Calculated properties

Calculations on a surface Hf atom (bonded to 6 O, and to O of the adsorbate; 1.5 Å below the adsorbate-free surface's top heavy atom; one of 2 alike) beside the adsorbed product of the step O-H* + Hf(OtBu)4 → O-Hf(OtBu)3* + tBuOH on hydroxylated m-HfO2(-111) with terminal and bridging OH coverages of 2.3 and 2.3 nm⁻² (coverage 0.76 per nm²) with HSE06 ΔSCF on r2SCAN+rVV10 geometries (remark: its lab check passed, but had no case like this; its calibration, in a metal, may not carry over; the product may have lower forms; less sure for a transition metal in a compound) yield a Hf 4f7/2 core-electron binding energy (CEBE) from the adsorbate-free substrate's vacuum level on a scale anchored to one measured line of 21.55 eV.